Calculated properties

Mn3B4 (Immm), Mn(2p) photoemission peak, reference: ferromagnetic MnP, in space group 62 / r2SCAN / binding energy from the Fermi level 638.79 eV / binding energy shift 0.09 eV / initial state part of the shift -0.22 eV / screening part of the shift 0.32 eV
Ca6In2O (Fm-3m), In(3d) photoemission peak, reference: indium, in space group 139 / r2SCAN / binding energy from the Fermi level 442.80 eV / binding energy shift -1.10 eV / initial state part of the shift -0.90 eV / screening part of the shift -0.20 eV